| Crystal | Case | Functional | Remark | Result |
|---|---|---|---|---|
| amorphous InGaZnO4 (cooled at 270 K/ps) | Zn atom (bonded to 4 O at 1.88 to 2.07 Å), defect-free, quenched sample 4 | r²SCAN with semicore states | such values missed their lab check; a learned potential made the glass | C_Q (e²qQ/h) of ⁶⁷Zn -26.4 MHz |
| amorphous In-Ga-Zn oxide (In:Ga:Zn = 1:3:2) | Zn atom (bonded to 4 O; 3.43 Å from the defect) at an O vacancy (charge +2; the missing O was bonded to 1 In, 1 Ga and 1 Zn; nearest metals In at 2.4 Å, Zn at 2.4 Å, Ga at 3.2 Å, Ga at 3.3 Å and In at 3.4 Å) | LAK on r²SCAN geometries | such values missed their lab check; a learned potential made the glass; includes a lasting rearrangement of the glass | C_Q (e²qQ/h) of ⁶⁷Zn 28.6 MHz |
| amorphous In-Ga-Zn oxide (In:Ga:Zn = 1:1:4) | Zn atom (bonded to 4 O; 3.13 Å from the defect) at interstitial H (charge -1; as H on metal; nearest metals Zn at 1.6 Å, Zn at 2.0 Å, Zn at 2.5 Å, Zn at 2.7 Å and Zn at 3.1 Å) | LAK on r²SCAN geometries | such values missed their lab check; a learned potential made the glass; usually not the lowest form at this charge | C_Q (e²qQ/h) of ⁶⁷Zn -18.0 MHz |
| amorphous indium zinc oxide with an atomic In:Zn ratio of 1:3 | Zn atom (bonded to 4 O; 3.52 Å from the defect) at an O vacancy holding one H (charge +1; as H on metal; the missing O was bonded to 1 In and 3 Zn; nearest metals Zn at 1.9 Å, Zn at 2.0 Å, In at 2.3 Å, Zn at 2.4 Å and Zn at 3.1 Å) | DFT (r2SCAN) | such values missed their lab check; a learned potential made the glass | C_Q (e²qQ/h) of ⁶⁷Zn 21.0 MHz; electric-field-gradient (EFG) asymmetry η 0.62 |
| amorphous InGaZnO_x (In/Ga/Zn molar ratio 5/1/3) | Zn atom (bonded to 4 O; 2.69 Å from the defect) at an O vacancy (charge +2; the missing O was bonded to 3 In and 1 Zn; nearest metals In at 2.3 Å, In at 2.7 Å, Zn at 2.7 Å, In at 2.8 Å and In at 3.4 Å) | DFT (r2SCAN) | such values missed their lab check; a learned potential made the glass; includes a lasting rearrangement of the glass; the sign means little, as η is near 1 | C_Q (e²qQ/h) of ⁶⁷Zn -22.9 MHz; electric-field-gradient (EFG) asymmetry η 0.96 |
| amorphous InGaZnO_x (In/Ga/Zn molar ratio 1/3/6) | Zn atom (bonded to 4 O; 3.03 Å from the defect) at interstitial H (charge -1; as H on metal; nearest metals Zn at 1.6 Å, Ga at 2.4 Å, Zn at 2.8 Å, Zn at 2.9 Å and Zn at 3.0 Å) | LAK on r²SCAN geometries | such values missed their lab check; a learned potential made the glass; usually not the lowest form at this charge | C_Q (e²qQ/h) of ⁶⁷Zn 46.4 MHz |
| amorphous In-Ga-Zn oxide (In:Ga:Zn = 4:2:3) | Zn atom (bonded to 4 O at 1.95 to 2.01 Å), defect-free, quenched sample 5 | DFT (r2SCAN) | such values missed their lab check; a learned potential made the glass | C_Q (e²qQ/h) of ⁶⁷Zn 28.9 MHz; electric-field-gradient (EFG) asymmetry η 0.46 |
| amorphous gallium zinc oxide with an atomic Ga:Zn ratio of 1:2 | Zn atom (bonded to 4 O at 2.02 to 2.12 Å), quenched structure 1, no defects | DFT (r2SCAN) | such values missed their lab check; a learned potential made the glass | C_Q (e²qQ/h) of ⁶⁷Zn -14.4 MHz; electric-field-gradient (EFG) asymmetry η 0.72 |
| amorphous In-Ga-Zn oxide (In:Ga:Zn = 5:1:6) | Zn atom (bonded to 4 O at 1.97 to 2.05 Å), defect-free, quenched sample 2 | r²SCAN with semicore states | such values missed their lab check; a learned potential made the glass | C_Q (e²qQ/h) of ⁶⁷Zn 17.7 MHz |
| amorphous InGaZnO_x (In/Ga/Zn molar ratio 1/1/2) | Zn atom (bonded to 4 O at 1.91 to 2.04 Å), quenched structure 5, no defects | DFT (r2SCAN) | such values missed their lab check; a learned potential made the glass | C_Q (e²qQ/h) of ⁶⁷Zn -13.0 MHz; electric-field-gradient (EFG) asymmetry η 0.25 |
| amorphous InGaZnO_x (In/Ga/Zn molar ratio 2/1/2) | Zn atom (bonded to 4 O; 2.91 Å from the defect) at interstitial H (charge -1; as a hydroxyl; nearest metals Ga at 2.4 Å, Zn at 2.4 Å, Zn at 2.6 Å, Zn at 2.7 Å and Zn at 2.9 Å) | LAK on r²SCAN geometries | such values missed their lab check; a learned potential made the glass; metals trap two of the electrons, and in HSE06 such forms are almost never as stable as charge +1; includes a lasting rearrangement of the glass | C_Q (e²qQ/h) of ⁶⁷Zn -19.7 MHz |
| amorphous indium zinc oxide with an atomic In:Zn ratio of 1:5 | Zn atom (with a share of the trapped electrons; neighbours O at 2.01, 2.02 and 2.11 Å; nearest metal Zn at 2.54 Å; 2.5 Å from the defect) at an O vacancy holding one H (charge -1; as H on metal; the missing O was bonded to 1 In and 3 Zn; nearest metals Zn at 1.8 Å, Zn at 2.2 Å, In at 2.3 Å, Zn at 2.5 Å and Zn at 3.1 Å) | HSE06 on r²SCAN geometries | such values missed their lab check; a learned potential made the glass; it may ionize in a larger cell; metals trap two of the electrons, and in HSE06 such forms are almost never as stable as charge +1 | C_Q (e²qQ/h) of ⁶⁷Zn 15.3 MHz; electric-field-gradient (EFG) asymmetry η 0.65 |
| amorphous InGaZnO_x (In/Ga/Zn molar ratio 4/1/1) | Zn atom (bonded to 5 O at 1.94 to 2.34 Å), quenched structure 4, no defects | HSE06 on r²SCAN geometries | such values missed their lab check; a learned potential made the glass | C_Q (e²qQ/h) of ⁶⁷Zn 14.1 MHz |
| amorphous In-Zn oxide (In:Zn = 1:1) | Zn atom (bonded to 4 O at 1.95 to 2.04 Å) (the higher in coupling of 2 such), defect-free, quenched sample 1 | r²SCAN with semicore states | such values missed their lab check; a learned potential made the glass | C_Q (e²qQ/h) of ⁶⁷Zn 25.9 MHz |
| amorphous InGaZnO_x (In/Ga/Zn molar ratio 1/2/1) | Zn atom (bonded to 4 O at 1.89 to 2.09 Å), quenched structure 3, no defects | r²SCAN with semicore states | such values missed their lab check; a learned potential made the glass | C_Q (e²qQ/h) of ⁶⁷Zn -20.5 MHz |
| amorphous gallium zinc oxide with an atomic Ga:Zn ratio of 1:5 | Zn atom (bonded to 4 O; 3.66 Å from the defect) at interstitial H (charge -1; as H on metal; nearest metals Ga at 1.6 Å, Zn at 2.0 Å, Zn at 2.8 Å, Zn at 2.9 Å and Zn at 3.1 Å) | DFT (r2SCAN) | such values missed their lab check; a learned potential made the glass; usually not the lowest form at this charge; includes a lasting rearrangement of the glass | C_Q (e²qQ/h) of ⁶⁷Zn -13.9 MHz; electric-field-gradient (EFG) asymmetry η 0.42 |
| amorphous In-Ga-Zn oxide (In:Ga:Zn = 3:1:2) | Zn atom (bonded to 5 O; to 4 O without the defect; 3.53 Å from the defect) at interstitial H (charge -1; as a hydroxyl; nearest metals In at 2.4 Å, In at 2.5 Å, Ga at 2.6 Å, Zn at 2.7 Å and Zn at 2.8 Å) | HSE06 on r²SCAN geometries | such values missed their lab check; a learned potential made the glass; metals trap two of the electrons, and in HSE06 such forms are almost never as stable as charge +1 | C_Q (e²qQ/h) of ⁶⁷Zn 9.6 MHz |
| amorphous Ga-Zn oxide (Ga:Zn = 1:1) | Zn atom (bonded to 4 O; 3.59 Å from the defect) at an O vacancy (charge 0; the missing O was bonded to 2 Ga and 1 Zn; nearest metals Ga at 1.4 Å, Zn at 1.8 Å, Ga at 2.1 Å, Ga at 3.3 Å and Zn at 3.3 Å) | HSE06 on r²SCAN geometries | such values missed their lab check; a learned potential made the glass | C_Q (e²qQ/h) of ⁶⁷Zn 25.5 MHz |
| amorphous gallium zinc oxide with an atomic Ga:Zn ratio of 5:1 | Zn atom (bonded to 4 O; to 5 O without the defect; 2.77 Å from the defect) at interstitial H (charge -1; as a hydroxyl; nearest metals Ga at 2.3 Å, Zn at 2.8 Å, Ga at 3.0 Å, Ga at 3.1 Å and Ga at 3.1 Å) | HSE06 on r²SCAN geometries | such values missed their lab check; a learned potential made the glass; metals trap two of the electrons, and in HSE06 such forms are almost never as stable as charge +1 | C_Q (e²qQ/h) of ⁶⁷Zn 18.7 MHz |
| amorphous indium zinc oxide with an atomic In:Zn ratio of 5:1 | Zn atom (bonded to 5 O; 3.11 Å from the defect) at interstitial H (charge -1; as a hydroxyl; nearest metals In at 2.6 Å, In at 2.7 Å, In at 2.8 Å, In at 2.9 Å and In at 2.9 Å) | LAK on r²SCAN geometries | such values missed their lab check; a learned potential made the glass; it may ionize in a larger cell; metals trap two of the electrons, and in HSE06 such forms are almost never as stable as charge +1; includes a lasting rearrangement of the glass | C_Q (e²qQ/h) of ⁶⁷Zn 30.2 MHz |